Simulation summary

Ni(NO₃)₂·2H₂O (space group P2₁/c)
functional: r2SCAN+U+rVV10
μ0M: 0.17 T

CuMn₂O₄ (space group Imma)
functional: r2SCAN+U
μ0M: 1.09 T

AgCu₄F₈ (space group C2/m)
functional: r2SCAN+U
μ0M: 0.18 T
P(EF): -100 %

Fe₅GeB₂ (space group I4/mcm)
functional: DFT (r2SCAN)
μ0M: 1.65 T
P(EF): -44 %

Sr₂CaBiO₆ (space group P2₁/c)
functional: DFT (r2SCAN)
μ0M: 0.077 T
P(EF): -100 %

Li₅CrF₈ (space group Cmmm)
functional: r2SCAN+U
μ0M: 0.26 T

WNi5Ir4 (space group P-1)
functional: DFT (r2SCAN)
μ0M: 0.25 T
P(EF): 3 %

K₂YUS₄ (space group P2/m)
functional: r2SCAN+rVV10
μ0M: 0.17 T
P(EF): 95 %

Sr4Cu2Mn3O8Se2 (space group I4/mmm)
functional: DFT (r2SCAN)
μ0M: 0.49 T
P(EF): 56 %

Ba₃CaCuSi₆O₁₇ (space group Ama2)
functional: r2SCAN+U
μ0M: 0.028 T

Ba2La2Cu2Fe2O11 (space group P4mm)
functional: r2SCAN+U
μ0M: 0.29 T
P(EF): 92 %

RaEuFe₂O₅ (space group I4/mmm)
functional: r2SCAN+U
μ0M: 0.043 T
P(EF): -4 %